Simulation summary

Compound	Space group	Method	Shear modulus μ [GPa]	Young modulus [GPa]
In2 O7 V2	C2/m, monoclinic	DFT (r2SCAN)	50	134